Computed values

Compound, Space group, Theory, Result
tetragonal Mn2P, P4/nmm, r²SCAN, occupation n_3d per Mn atom 5.8; occupied Mn 3d band center relative to the Fermi level -2.80 eV; occupation n_3p per P atom 4.0; occupied P 3p band center relative to the Fermi level -5.04 eV
Y3IrIn5, P-62m, r²SCAN, occupation n_5p per In atom 2.3; occupied In 5p band center relative to the Fermi level -2.60 eV